Computed values

* sodium tetrachlorogallate [P212121]: r2SCAN+rVV10 single-axis rms displacement u_rms (Na, 0 K) 0.087 angstrom, single-axis rms displacement u_rms (Ga, 0 K) 0.050 angstrom, single-axis rms displacement u_rms (Cl, 0 K) 0.067 angstrom
* Ba2Sb2Zn [Ibam]: HSE06 with spin–orbit coupling undoped electrical conductivity over relaxation time at 300 K 2.3e-05 ×10¹⁸ per Ω m s, undoped electrical conductivity over relaxation time at 600 K 0.020 ×10¹⁸ per Ω m s, undoped electrical conductivity over relaxation time at 900 K 0.24 ×10¹⁸ per Ω m s
* VSiO(PO4)2 [P4/ncc]: HSE06 ε_inf 2.76, index of refraction (n) 1.66, Δn 0.023, below-gap reflectance 0.062, optical polarizability 13.7 Å³ per formula unit
* Bi2CaMgSr [Cmc21]: r2SCAN+rVV10 (remark: without LO-TO splitting) highest phonon wavenumber at q = 0 (without LO–TO splitting) 249 1/cm
* lithium aluminum nitride [Ia-3]: r²SCAN calculated min. direct gap 3.57 eV [observed: band gap 4.4 eV (cubic)]
* CuInMo2O8 [C2/c]: r2SCAN with spin–orbit coupling (remark: The undoped crystal's own electrons and holes change the coefficient by 10 μV/K or more up to 10¹⁹ per cm³ at 600 K and up to 10²⁰ at 900 K, and the second set's often at heavier doping and lower temperature too. Those values, of which some even have their sign reversed, hang on the gap, and on giving electrons and holes the same relaxation time. r2SCAN usually makes a gap too narrow. HSE06 gives these bands a gap of 1.18 eV) relaxation-time-normalized conductivity at 300 K (undoped, third-highest principal value) 0.00012 ×10¹⁸ per Ω m s, relaxation-time-normalized conductivity at 600 K (undoped, third-highest principal value) 0.052 ×10¹⁸ per Ω m s, relaxation-time-normalized conductivity at 900 K (undoped, third-highest principal value) 0.46 ×10¹⁸ per Ω m s
* beta-B2O3 [Cmc21], electrons: HSE06 with spin–orbit coupling S at carrier concentration 1e+18 cm⁻³ and T = 600 K -566 μV/K, S at carrier concentration 1e+19 cm⁻³ and T = 600 K -371 μV/K, S at carrier concentration 1e+20 cm⁻³ and T = 600 K -207 μV/K, S at carrier concentration 1e+21 cm⁻³ and T = 600 K -132 μV/K
* calcium hexafluorosilicate [R-3]: r²SCAN phonon cutoff frequency 838 1/cm, highest Γ-point LO phonon wavenumber 838 1/cm, average phonon wavenumber 361 1/cm, Debye temperature ΘD based on the mean phonon frequency ⟨ω⟩ 692 K, maximum phonon gap 132 1/cm, ZPE 67.1 meV per atom
* Cr2Ga3O12Y3 [Ia-3d]: r2SCAN+U single-axis rms displacement u_rms (Y, 0 K) 0.035 angstrom, single-axis rms displacement u_rms (Ga, 0 K) 0.035 angstrom, single-axis rms displacement u_rms (Cr, 0 K) 0.035 angstrom, single-axis rms displacement u_rms (O, 0 K) 0.052 angstrom
* orthorhombic copper germanate, temp. 300 K: r2SCAN+rVV10 lattice thermal conductivity 9.8 W/mK, κ_lat without phonon-isotope scattering 10 W/mK, κ_lat (grain size 100 nm) 7.6 W/mK, phonon thermal diffusivity 3.8 mm²/s, CV 2.59 MJ/(m³ K), heat-capacity-weighted anharmonic phonon linewidth as a percentage of frequency 1.9
* half-Heusler GaPtTa, temp. 600 K: r²SCAN median mean free path of heat carriers 39 nm, thermal-conductivity-weighted median phonon group velocity 2.2 km/s, median phonon lifetime (heat-carrying modes) 14 ps
* NiCr2O4 [Ima2]: r2SCAN+U mean vibrational wavenumber of the Ni sublattice 212 1/cm, mean vibrational wavenumber of the Cr sublattice 323 1/cm, mean vibrational wavenumber of the O sublattice 487 1/cm
* AlBaBiS4 [P21/m], n-type conduction: r2SCAN with spin–orbit coupling S at carrier concentration 1e+18 cm⁻³ and T = 900 K -773 μV/K, S at carrier concentration 1e+19 cm⁻³ and T = 900 K -575 μV/K, S at carrier concentration 1e+20 cm⁻³ and T = 900 K -376 μV/K, S at carrier concentration 1e+21 cm⁻³ and T = 900 K -178 μV/K
* Ba4In6O13 [Iba2], n-type conduction: r2SCAN with spin–orbit coupling (remark: The undoped crystal's own electrons and holes change the coefficient by 10 μV/K or more up to 10¹⁸ per cm³ at 900 K, and the second set's often at heavier doping and lower temperature too. Those values hang on the gap, and on giving electrons and holes the same relaxation time. r2SCAN usually makes a gap too narrow. HSE06 gives these bands a gap of 1.65 eV) S at carrier concentration 1e+18 cm⁻³ and T = 300 K -332 μV/K, S at carrier concentration 1e+19 cm⁻³ and T = 300 K -151 μV/K, S at carrier concentration 1e+20 cm⁻³ and T = 300 K -42 μV/K
* Ba3MgPtO6 [R-3c]: r²SCAN √⟨u_c²⟩ of O at 298 K 0.085 angstrom, root mean square atomic displacement (O, ⊥ c, 298 K) 0.087 angstrom
* Ba3(PO4)2 [R-3m]: HSE06 ε_inf 3.01, index of refraction (n) 1.73, Δn 0.003, below-gap reflectance 0.072, optical polarizability 18.3 Å³ per formula unit [observed: refractive index 1.645 (at 589 nm, greatest principal value)]
* F6FeMg [P-1]: r2SCAN+U phonon cutoff frequency 696 1/cm, highest Γ-point LO phonon wavenumber 696 1/cm, average phonon wavenumber 304 1/cm, Debye temperature ΘD based on the mean phonon frequency ⟨ω⟩ 584 K, maximum phonon gap 0 1/cm, ZPE 56.6 meV per atom
* Mn2O8SnSr2 [C2/m], temp. 300 K: r2SCAN+U lattice thermal conductivity along the a axis within a single 100 nm grain 5.4 W/mK, lattice thermal conductivity κL of an individual 100 nm crystallite along the b axis 6.4 W/mK, c-axis κph within one 100 nm crystallite 7.9 W/mK
* C12H6N4O2Zn [Pc], hole transport: r2SCAN with spin–orbit coupling S at carrier concentration 1e+18 cm⁻³ and T = 600 K 660 μV/K, S at carrier concentration 1e+19 cm⁻³ and T = 600 K 462 μV/K, S at carrier concentration 1e+20 cm⁻³ and T = 600 K 265 μV/K, S at carrier concentration 1e+21 cm⁻³ and T = 600 K 82 μV/K
* GaInS2Se2Zn [P1], hole transport: HSE06 with spin–orbit coupling S at carrier concentration 1e+18 cm⁻³ and T = 300 K 534 μV/K, S at carrier concentration 1e+19 cm⁻³ and T = 300 K 341 μV/K, S at carrier concentration 1e+20 cm⁻³ and T = 300 K 173 μV/K, S at carrier concentration 1e+21 cm⁻³ and T = 300 K 67 μV/K
* MgFeCrO4 [P4122], at 600 K: r2SCAN+U median mean free path of heat carriers 58 nm, thermal-conductivity-weighted median phonon group velocity 4.4 km/s, median phonon lifetime (heat-carrying modes) 12 ps
* MgMo2O4 [Fd-3m]: PBEsol+U ε_inf 4.60, ionic permittivity 4.30, index of refraction (n) 2.15, Δn 0.000, below-gap reflectance 0.133, optical polarizability 11.0 Å³ per formula unit
* B2HfO6Sn [R-3]: HSE06 ε_inf 3.89, index of refraction (n) 1.97, Δn 0.088, below-gap reflectance 0.107, optical polarizability 14.1 Å³ per formula unit
* niobium diantimonide [C2/m], hole transport: r2SCAN with spin–orbit coupling (remark: The undoped crystal's own electrons and holes change the coefficient by 10 μV/K or more up to 10²⁰ per cm³ at 300 K, up to 10²¹ at 600 K and up to 10²¹ at 900 K, and the second set's often at heavier doping and lower temperature too. Those values, of which some even have their sign reversed, hang on the overlap, and on giving electrons and holes the same relaxation time. HSE06 gives these bands no gap) S at carrier concentration 1e+18 cm⁻³ and T = 900 K -19 μV/K, S at carrier concentration 1e+19 cm⁻³ and T = 900 K -18 μV/K, S at carrier concentration 1e+20 cm⁻³ and T = 900 K -9 μV/K, S at carrier concentration 1e+21 cm⁻³ and T = 900 K 57 μV/K